compound; space group; theory; theoretical energy band gap [eV]
Rh2Si; Pnma; DFT (LDA); 0.00